At the r²SCAN level, Mg2AuGa (P2_1/m, No. 11) shows a bulk modulus of 67 GPa.
At the r²SCAN+rVV10 level, RbMgNpTe3 (Cmcm, No. 63) shows a magnetisation of 0.21 T.
According to r²SCAN, FeIr2 (I4/mmm) has an interband ε2 (3 eV) of 22 and an interband ε2 (5 eV) of 7.3.
According to HSE, SrLaCuSe3 (P2_1/m, No. 11) has a computed least direct gap of 1.46 eV and a computed band gap with spin-orbit coupling of 1.45 eV.
According to r²SCAN, Cu3B2P2O9(HPO4)(OH)2 (Cc) has a bulk over shear modulus of 2.09, a longitudinal sound speed of 6.84 km/s, a transverse sound speed of 3.70 km/s, a mean sound speed of 4.13 km/s, a Debye temperature of 577 K and a minimum lattice thermal conductivity of 1.8 W/(m K).
At the r²SCAN level, CaAu8Zn2 (C2/m, No. 12) shows an absorption of a small sphere in water (400 to 700 nm) of 19 μm²/μm³ and an absorption of a small sphere in water (700 to 1350 nm) of 3.4 μm²/μm³.
At the r²SCAN level, NbMnRuRh (F-43m, No. 216) shows a states at the Fermi level per eV per atom of its element (Nb 4d) of 0.28, a states at the Fermi level per eV per atom of its element (Mn 3d) of 0.10, a states at the Fermi level per eV per atom of its element (Ru 4d) of 0.14 and a states at the Fermi level per eV per atom of its element (Rh 4d) of 0.11.
According to r²SCAN+rVV10, C6H10 (P-1, No. 2) has a bulk over shear modulus of 1.44, a longitudinal sound speed of 4.24 km/s, a transverse sound speed of 2.55 km/s, a mean sound speed of 2.82 km/s, a Debye temperature of 428 K and a minimum lattice thermal conductivity of 1.4 W/(m K).
At the r²SCAN level, La2MgPd3P4 (P-4m2, No. 115) shows a unscreened plasma energy of free electrons of 2.81 eV, a least unscreened plasma energy over polarisations of 2.16 eV, a lowest plasmon of 16.01 eV, a sunlight absorbed by an opaque piece of 52 %, a daylight through a 10 nm film of 31 % and a width of hyperbolic range of 0.00 eV.
According to r²SCAN, Nb2Fe5GeB2 (P4/mbm, No. 127) has a site moments (Nb) of -0.03 μB.
According to r²SCAN+rVV10, Sc4MgSb5 (Immm, No. 71) has a reflectance (450 nm) of 46 %, a reflectance (550 nm) of 44 %, a reflectance (633 nm) of 44 % and a reflectance (650 nm) of 44 %.
At the HSE level, CaBiAuSe3 (P2_1/m, No. 11) shows a computed band gap with spin-orbit coupling of 0.00 eV.
At the r²SCAN level, BaSb2Xe5F22 (Fmmm, No. 69) shows a quadrupole coupling size (Sb) of 54.3 MHz and a highest NQR line (Sb) of 16.3 MHz.
According to r²SCAN, HgPtO2 (R-3m) has a states at Fermi level with spin-orbit coupling of 0.35 per eV per atom.
At the r²SCAN level, YMo2Ga2 (I4/mmm, No. 139) shows an interband ε2 (3 eV) of 20 and an interband ε2 (5 eV) of 7.8.
At the r²SCAN level, FeRh4Zn2Sn (P4/mmm, No. 123) shows a site moments (Fe) of 3.48 μB and a site moments (Rh) of 0.33 μB.
At the r²SCAN+rVV10 level, Ba2Bi2O2Se3 (C2/m, No. 12) shows an elastic constant (C44) of 22.2 GPa, an elastic constant (C55) of 26.7 GPa, an elastic constant (C66) of 28.0 GPa, an elastic constant (C15) of 7.5 GPa, an elastic constant (C25) of 7.5 GPa and an elastic constant (C35) of 8.0 GPa.
According to r²SCAN+rVV10, K2MnZr2Te6 (C2/m, No. 12) has a formation energy of -1.04 eV/atom.
At the r²SCAN level, YbRh6As4 (P-6m2) shows a states at the Fermi level per eV per atom of its element (Yb 5d) of 0.20, a states at the Fermi level per eV per atom of its element (Yb 4f) of 3.61, a states at the Fermi level per eV per atom of its element (Rh 4d) of 0.52, a states at the Fermi level per eV per atom of its element (As 4s) of 0.026 and a states at the Fermi level per eV per atom of its element (As 4p) of 0.23.
At the r²SCAN shifted to the HSE06 gap level, CsAs4F13 (I-4, No. 82) shows a refractive index at long wavelengths of 1.54, an electronic permittivity of 2.38, a refractive index at 589 nm of 1.56, a birefringence at long wavelengths of 0.030, a birefringence at 589 nm of 0.033 and a Abbe number of 51.
According to r²SCAN, Au2PbP2 (Cmcm) has a formation energy of -0.18 eV/atom.
According to r²SCAN, TiRuPtGa (I-4m2, No. 119) has a volume of 14.4 Å³/atom.
At the r²SCAN level, VNiPt2 (Pmmn, No. 59) shows an interband ε2 (0.5 eV) of 52, an interband ε2 (0.75 eV) of 56, an interband ε2 (1 eV) of 52, an interband ε2 (1.25 eV) of 46, an interband ε2 (1.5 eV) of 54 and an interband ε2 (2 eV) of 55.
At the r²SCAN level, V2MnIr2CuGa2 (P-4m2, No. 115) shows a resistivity times mean free path along worst axis of 30.5 ×10⁻¹⁶ Ω m².